Compound; Case; Method; Remark; Result
rearranged amorphous InGaZnO4 with OH, then modified by adding 0.9 HF per nm²; recoil ejection of GaF from the surface, kick along the outward normal to the group GaF as a whole, which has 4 Ga-O bonds to the surface and whose Ga lies 1.70 Å below the highest atom, 1.16 nm² cell at 0 K, one trajectory after a recoil of 13.96 eV, the departing fragment being the kicked atoms with any ligands that hung on them, less any that have broken away; r²SCAN molecular dynamics; a learned potential made the glass; "elevation gain of the departing fragment at 10.3 fs 0.56 angstrom; elevation gain of the departing fragment at 19.3 fs 1.01 angstrom; elevation gain of the departing fragment at 31.3 fs 1.56 angstrom; elevation gain of the departing fragment at 43.3 fs 2.03 angstrom; elevation gain of the departing fragment at 58.3 fs 2.52 angstrom; elevation gain of the departing fragment at 76.3 fs 3.04 angstrom"
amorphous HfO2 with 6.7 OH per nm², then modified (OH replaced by Cl: 3.3 per nm²); recoil ejection of Hf from the surface, kick along the outward normal to the Hf atom, which has 5 Hf-O and 2 Hf-Cl bonds to the surface and lies 3.39 Å below the highest atom, 1.19 nm² cell at 0 K, one trajectory after a recoil of 15.57 eV, the departing fragment being the kicked atoms with any ligands that hung on them, less any that have broken away; r²SCAN molecular dynamics; "may be off, as the trajectory didn't conserve energy well; a learned potential made the glass"; "elevation gain of the departing fragment at 13.3 fs 0.53 angstrom; elevation gain of the departing fragment at 28.3 fs 1.04 angstrom; elevation gain of the departing fragment at 44.8 fs 1.50 angstrom; elevation gain of the departing fragment at 67.3 fs 2.00 angstrom; elevation gain of the departing fragment at 95.8 fs 2.52 angstrom; elevation gain of the departing fragment at 128.5 fs 3.01 angstrom"